DFT results

When a CsAlTe2(100) slab (#140) (4.5 Å film) is calculated with MGGAC, the electron affinity (EA) is 2.2 eV.
When a RbCuO2(100) slab (#63) (9.7 Å film) is calculated with LDA, the electron affinity (EA) is 3.2 eV.
When a Ba2TiSe4(100) slab (#139) (4.9 Å film) is calculated with r²SCAN+SOC, the electron affinity (EA) is 3.5 eV.
We ran vdW-DF-cx on a sheet of AlPSiS (remark: doubtful) and found that its electron affinity (EA) is 4.4 eV.